Calculated properties

When Ti₂V₂Si₃Ge [Pmmm] is calculated with DFT-r2SCAN, the ΔH_f is -0.4 eV/atom. We ran SevenNet-0 (machine-learned potential) on KScTi2O6 [Amm2] and found that its wavenumber of the lowest-lying optical phonon at the Brillouin zone centre (negative if imaginary) is -94.67 cm-1. We ran DFT-PBEsol on 15R-SiC [R3m] (+1% uniaxial strain along [0001]) and found that its mean transverse strain ε_trans is -0.091 %. We ran rSCAN on Ag₄InBi [P-6m2] (pressurized to 8 GPa) and found that its electronic density of states near the Fermi level (within about 0.2 eV) is 0.294 states/eV per atom. We ran PBE+U on Li₅CrF₈ [R-3m] and found that its net spin moment is 0.2 μB/atom. When NiCu3 [R-3m] (-2% biaxial strain in the (0001) plane) is calculated with DFT-PBEsol, the volume per atom is 11 Å³/atom. As measured, unstrained MgO (phase not stated) has a band gap of 7.8 eV (bulk value, approximate). We ran GW (G0W0@PBE) on wurtzite MgO [P63mc] (+2% biaxial strain in the (10-10) plane) and found that its theoretical energy gap is 5.5 eV. When ZrSnO₄ [C2] is calculated with DFT-PBEsol, the m_e* is 0.79 m₀. When ZrW₂MoN₄ [P2/m] (-1% (001) biaxial strain) is calculated with DFT-PBE, the theoretical energy gap is 0.0 eV. When KZnLuH6 [P3m1] is calculated with DFT-PBEsol, the m_e* is 0.39 m₀. When a 2D sheet of NbReS₄ (biaxial in-plane strain ε = +2.4%) is calculated with HSE06@PBE, the theoretical E_g (direct) is 1.883 eV. We ran DFT-PBE on Co₄MnC₂P [I4/mcm] and found that its volume per atom is 9 Å³/atom.